Calculated properties

[HSE06] BaAuSbTe₃ (P2₁/m, no. 11), (010) surface plane, t_film = 4.4 Å: electron affinity = 3.53 eV
[PBEsol] CrAlF₆ (R-3, no. 148), (11-20) surface plane, t_film = 7.4 Å: electron affinity = 6.47 eV
[HSE06] Cd₂HgS₂Se (Imm2, no. 44), (010) surface plane, t_film = 4.2 Å: electron affinity = 3.65 eV
[r2SCAN] Rb5Cl4I (C2/m), (100) surface, 20.5 Å film: electron affinity = 0.67 eV
[HSE06+D3(BJ)] SnZnTe₂ (P6₃mc, no. 186), two-dimensional (2D) nanosheet, number of layers: 2 (remark: doubtful): electron affinity = 5.45 eV
[LDA] CaPb₂Te₃ (Immm, no. 71), (010) surface plane, t_film = 16.0 Å: electron affinity = 3.85 eV
[PBEsol] LiLa2TaO6 (R-3), (11-20) surface, 8.5 Å film (remark: doubtful: the cells may differ in a second way, such as a distortion that only some of them made, so their differences needn't come from the stated change): electron affinity = 2.61 eV
[PBEsol] In2AsSb (I-42d), (110) surface, 8.9 Å film: electron affinity = 3.96 eV
[HSE06] MgCu₂SiS₄ (I-42m, no. 121), (100) surface plane, t_film = 13.4 Å: electron affinity = 4.24 eV
[HSE06] Sn₂HfSiO₆ (R3, no. 146), two-dimensional (2D) nanosheet, number of layers: 2 (remark: doubtful): electron affinity = 2.07 eV
[HISS] Ga₂PBi (I-42d, no. 122), (110) surface plane, t_film = 10.4 Å: electron affinity = 3.89 eV
[HSE06] Tl2MnSnTe4 (I-42m), (100) surface, 12.6 Å film (remark: not the ground state): electron affinity = 4.49 eV
[PBEsol] YPSe4, Sb substituting for P in a sheet, 1 in 6: electron affinity = 4.70 eV
[r2SCAN] Sn₃S₄Se₂, two-dimensional (2D) nanosheet (remark: doubtful): electron affinity = 5.08 eV
[mTASK] MgZrN₂ (I4₁/amd, no. 141), (110) surface plane, t_film = 7.9 Å: electron affinity = 1.39 eV
[r2SCAN] ScCuOS (P4/nmm, no. 129), (101) surface plane, t_film = 13.2 Å (remark: doubtful: the cells may differ in a second way, such as a distortion that only some of them made, so their differences needn't come from the stated change): electron affinity = 3.12 eV
[HSE06] iron tetraphosphide, film, in (110) orientation,, slab thickness of about 9 Å: electron affinity = 4.27 eV
[r2SCAN] YInSe3 (R3c), (11-20) surface, 10.6 Å film: electron affinity = 4.70 eV
[PBEsol] AgZnGaTe₃ (Cm, no. 8), (010) surface plane, t_film = 6.5 Å: electron affinity = 4.19 eV
[vdW-DF-C09] LiBaAlF₆ (P312, no. 149), (11-20) surface plane, t_film = 10.3 Å: electron affinity = 1.59 eV
[optB88-vdW] LiNbWO₆ (P-42₁m, no. 113), (100) surface plane, t_film = 9.4 Å: electron affinity = 4.84 eV
[TASK] IrSiTe (P21/c), (100) surface, 5.8 Å film: electron affinity = 4.84 eV
[GAM] GaAlSe₃, Al_Ga⁰ center in a sheet, calculated in a cell of 30 atoms (remark: doubtful): electron affinity = 4.24 eV
[r2SCAN] Pb₃SnSe₄ (P4/mmm, no. 123), (110) surface plane, t_film = 9.1 Å: electron affinity = 3.62 eV